Within SG4, a neutral Sc self-interstitial (Scᵢ) in trigonal Sc₃RuGa₃Ge₂ in P31m (54 atoms per supercell, pure elements as reference) (remark: doubtful: it includes the strain energy of another functional's geometry) is found to have an E_f of 2.36 eV. Within MACE-MPA-0 (machine-learned potential), the neutral Al vacancy (V_{Al}) (site 5 of 5) in monoclinic InAl₅Sb₆ in Pm (24 atoms per supercell, pure elements as reference) is found to have an E_f of 1.52 eV. Within SevenNet-l3i5 (machine-learned potential), a neutral P-on-Cu antisite defect (P_{Cu}) in tetragonal LaCu₄P₃ in P4/mmm (32 atoms per supercell, pure elements as reference) is found to have an E_f of 1.00 eV. Within GGA-PBEsol, a neutral Ni-on-Au antisite defect (Ni_{Au}) in trigonal Ni₃Au₂CuSn₆ in P3̄1m (36 atoms per supercell, pure elements as reference) is found to have an E_f of 0.00 eV. Within GAM, a neutral Ca-on-Au antisite defect (Ca_{Au}) in cubic BaCaAu₂ in Fm3̄m (32 atoms per supercell, pure elements as reference) (remark: doubtful: it includes the strain energy of another functional's geometry) is found to have an E_f of 2.34 eV. Within r2SCAN+D3(BJ)+SOC, the neutral S vacancy (V_{S}) (site 3 of 5) in trigonal Hf₄TiS₁₀ in P3̄m1 (45 atoms per supercell, pure elements as reference) (remark: doubtful: it includes the strain energy of another functional's geometry) is found to have an E_f of 4.53 eV. Within r2SCAN+rVV10, a neutral Ag-on-In antisite defect (Ag_{In}) in tetragonal MnAgIn₂Se₄ in I4̄2m (32 atoms per supercell, pure elements as reference) is found to have an E_f of -0.50 eV. A neutral Ge-on-Ni antisite (next to 2 Ni, 2 Pd and 6 Si) in PdNi7Ge2Si6 in Pm (32-atom cell, from the pure elements) was studied in MACE-MPA-0 (machine-learned potential), where its E_f equals 2.53 eV. Within PET-OMat-S (machine-learned potential), a neutral As-on-Ga antisite defect (As_{Ga}) (site 2 of 2) in orthorhombic Ga₂NAs in Pmc2₁ (32 atoms per supercell, pure elements as reference) is found to have an E_f of 1.54 eV. Within PET-OMat-S+D3(BJ) (machine-learned potential), a neutral Br vacancy in BrCl in Cmcm (32-atom cell, Br-rich) is found to have an E_f of 0.93 eV. The neutral La vacancy (V_{La}) in hexagonal LaNi₂Al₃ in P6/mmm (36 atoms per supercell, pure elements as reference) was studied in GGA-PBEsol, where its E_f equals 4.64 eV. Within mBEEF, the neutral As vacancy (V_{As}) in tetragonal BaPd₂PAs in I4/mmm (30 atoms per supercell, pure elements as reference) (remark: doubtful: it includes the strain energy of another functional's geometry) is found to have an E_f of 1.76 eV. A neutral Au-on-K antisite defect (Au_{K}) in orthorhombic RbKAuP in Ama2 (32 atoms per supercell, pure elements as reference) was studied in PET-OMat-S (machine-learned potential), where its E_f equals 0.44 eV. Within GGA-PBEsol, a neutral N vacancy in epsilon-Ti2N in P42/mnm (24-atom cell, Ti-rich) is found to have an E_f of 0.30 eV. A neutral Mo-on-Cu antisite defect (Mo_{Cu}) (next to 9 Al and 3 W) in trigonal WMoCu₂Al₈ in P312 (36 atoms per supercell, pure elements as reference) was studied in DFT-LDA (remark: doubtful: it includes the strain energy of another functional's geometry), where its E_f equals -1.54 eV. The neutral Hf vacancy (V_{Hf}) in orthorhombic HfTi₃C₂N₂ in Pmmm (32 atoms per supercell, pure elements as reference) was studied in rev-vdW-DF2 (remark: doubtful: it includes the strain energy of another functional's geometry), where its E_f equals 7.21 eV. A neutral In-on-Sc antisite defect (In_{Sc}) in hexagonal Sc₃Pd₂In₃ in P6̄2m (24 atoms per supercell, pure elements as reference) was studied in r²SCAN, where its E_f equals 1.47 eV. Neutral C at an interstitial site (Cᵢ) in monoclinic Pt₂NiAgCu₈ in P2/m (24 atoms per supercell, pure elements as reference) was studied in r²SCAN, where its E_f equals 1.32 eV. Within HSE, the neutral Ge vacancy (V_{Ge}) (site 2 of 3) in monoclinic Sn₂Ge₃SSe₄ in Cm (30 atoms per supercell, pure elements as reference) (remark: doubtful: it includes the strain energy of another functional's geometry) is found to have an E_f of -0.20 eV. Within r2SCAN+D3(BJ)-ATM, a neutral O interstitial in TiMo3S8 in Pmm2 (24-atom cell, from the pure elements) is found to have an E_f of -0.27 eV. A neutral Li interstitial in Y2H2BrI3 in P3m1 (32-atom cell, from the pure elements) was studied in HSE06+D3(BJ) (remark: doubtful: it includes the strain energy of another functional's geometry), where its E_f equals 0.55 eV. The neutral Sn vacancy (V_{Sn}) (site 2 of 2) in orthorhombic BaSn₂O₃ in Pca2₁ (24 atoms per supercell, pure elements as reference) was studied in DFT-LDA (remark: doubtful: it includes the strain energy of another functional's geometry), where its E_f equals 2.68 eV. Within r2SCAN+D3(BJ), the neutral Hg vacancy (V_{Hg}) (site 3 of 3) in orthorhombic Hg₃Zn₂SeTe₄ in Imm2 (30 atoms per supercell, pure elements as reference) is found to have an E_f of 1.62 eV. A neutral N vacancy (site 2 of 3) in ZrTi7N8 in Cmmm (32-atom cell, from the pure elements) was studied in PET-OMAD-S (machine-learned potential), where its E_f equals 2.84 eV. Within r²SCAN, the neutral Sc vacancy (V_{Sc}) (site 4 of 4) in monoclinic Sc₄In₂AlN₇ in Cm (42 atoms per supercell, pure elements as reference) is found to have an E_f of 9.56 eV. A neutral O self-interstitial (Oᵢ) in monoclinic LiSb₃O₈ in P2₁/c (48 atoms per supercell, pure elements as reference) was studied in r2SCAN+D3(BJ) (remark: doubtful: the cell isn't fully relaxed), where its E_f equals 2.41 eV. Within PET-OMAD-S (machine-learned potential), the neutral C vacancy (V_{C}) (next to 6 Nb) in trigonal Hf₂TaNb₃C₆ in P3̄m1 (48 atoms per supercell, pure elements as reference) is found to have an E_f of 0.12 eV. A neutral Cu self-interstitial (Cuᵢ) in orthorhombic CuMn₂Ge₂ in Pmma (30 atoms per supercell, pure elements as reference) was studied in GGA-PBEsol, where its E_f equals 0.59 eV. A neutral Ca-on-Al antisite defect (Ca_{Al}) (site 2 of 4) in trigonal BaCa₃Al₈ in P3m1 (36 atoms per supercell, pure elements as reference) was studied in HSE (remark: doubtful: it includes the strain energy of another functional's geometry), where its E_f equals 0.96 eV. Neutral Li at an interstitial site (Liᵢ) in tetragonal Pb₂ZrTiO₆ in P4mm (30 atoms per supercell, pure elements as reference) was studied in LAK (remark: doubtful: it includes the strain energy of another functional's geometry), where its E_f equals 0.23 eV. A neutral O vacancy (site 1 of 2) in K4RhO5 in I4 (30-atom cell, from the pure elements) was studied in GGA-PBEsol, where its E_f equals 0.95 eV. Within PET-OMat-S (machine-learned potential), a neutral Ga-on-P antisite in Ga4N2PSb in Pmm2 (32-atom cell, from the pure elements) is found to have an E_f of 1.66 eV.